| compound | symmetry | case | functional | WF [eV] |
|---|---|---|---|---|
| TiW | P21/m | (100) surface, 10.9 Å film | PBE | 3.57 |
| Ta2V | I4/mmm | (110) slab, 6.7 Å film | PBE | 4.90 |